When Se-site Br (Br_{Se}) in Y₂TeSe₂ (Immm) (in the growth environment that most promotes this defect) is calculated with r2SCAN+rVV10 with HSE06 band edges, the midgap formation energy is -0.25 eV. We ran r2SCAN with HSE06 band edges on H in an interstitial position (Hᵢ) in stannite Cu₂HgSnS₄ (in the growth environment that most promotes this defect) and found that its midgap formation energy is 1.15 eV. When O-site N (N_{O}) in MgPdPt₂O₆ (Cmmm) (8p site at (0.21, 0.37, 0), in equilibrium with the host's decomposition products) is calculated with r2SCAN with HSE06 band edges, the midgap formation energy is 2.58 eV. We ran r2SCAN with HSE06 band edges on interstitial H in Aurivillius-phase SrBi2Ta2O9 (Cmc21) (in the growth that favours it most) (remark: further charges may be stable) and found that its midgap formation energy is -0.21 eV. We ran r2SCAN with HSE06 band edges on O-site F (F_{O}) in BaAlNbO₅ (C2/c) (Wyckoff site 8f, x = 0.2, y = 0.43, z = 0.9, optimal growth conditions for forming this defect) (remark: further charges may be stable) and found that its midgap formation energy is -1.02 eV. We ran r2SCAN with HSE06 band edges on interstitial H in TiFeRuSi (F-43m) (in the growth that favours it most) and found that its midgap formation energy is 2.15 eV. We ran r2SCAN+rVV10 with HSE06 band edges on the O self-interstitial (Oᵢ) in CuAsO₄ (C2/m) (in equilibrium with the competing phases the host would decompose into) and found that its midgap formation energy is 1.37 eV. When C-site P (P_{C}) in Al₆C₃N₂ (R-3m) (growth environment most conducive to this defect, lattice site 6c (0, 0, 0.13)) is calculated with r2SCAN with HSE06 band edges (remark: further charges may be stable), the midgap formation energy is 1.70 eV. We ran r2SCAN with HSE06 band edges on antisite Al on the In sublattice (Al_{In}) in ordered In₀.₂₅Al₀.₇₅P (P-43m) (in the growth environment that most promotes this defect) and found that its midgap formation energy is -0.06 eV. When antisite Cu on the Sc sublattice (Cu_{Sc}) in CuScSb₂S₅ (Cmc2₁) (in the growth environment that most promotes this defect) is calculated with r2SCAN+rVV10 with HSE06 band edges (remark: further charges may be stable), the midgap formation energy is 1.02 eV. We ran r2SCAN with HSE06 band edges on antisite Cu on the As sublattice (Cu_{As}) in sinnerite (Cu₆As₄S₉) (1a site (0.26, 0.75, 1.0), most favorable growth conditions for the defect) (remark: further charges may be stable) and found that its midgap formation energy is 0.32 eV. When Se-site F (F_{Se}) in Rb₂AgAs₃Se₆ (P2₁/c) (at (0.09, 0.24, 0.05), Wyckoff 4e, for the growth condition that minimizes the defect's E_f) is calculated with r2SCAN+rVV10 with HSE06 band edges, the midgap formation energy is 1.38 eV.